Calculated properties

With LDA, we obtain for ZnHgCdTe$_3$(010) surface [Imm2, no. 44] (4.6 Å slab) an electron affinity of 3.98 eV. Calculations on the (010) surface of Al6P2As3Sb [Cm] (12.1 Å film) with PBEsol yield an electron affinity of 3.90 eV. With PBE0@PBE, we obtain for ordered Mg$_{0.5}$Cd$_{0.5}$Te(110) surface [I-42d, no. 122] (9.1 Å slab) an electron affinity of 3.01 eV. With PBE+D3(BJ), we obtain for an isolated sheet of Bi2SSeTe [R3m, no. 160] (1 layer) (remark: doubtful) an electron affinity of 4.91 eV. Calculations on ordered Sn$_{0.5}$Si$_{0.5}$O$_2$(010) surface [Cmmm, no. 65] (9.8 Å slab) with HSE06@PBE yield an electron affinity of 5.44 eV. With PBE, we obtain for ordered Ga$_{0.5}$Al$_{0.5}$N(010) surface [Pmc2$_1$, no. 26] (10.9 Å slab) an electron affinity of 3.47 eV. Calculations on ditantalum pentoxide(010) surface [Cmmm, no. 65] (19.7 Å slab) with PBE yield an electron affinity of 4.63 eV. As measured, Ta2O5 (phase not stated) has an electron affinity of 3.3 eV. Calculations on the (010) surface of In3GaP4 [Cm] (10.2 Å film) with PBEsol yield an electron affinity of 4.24 eV.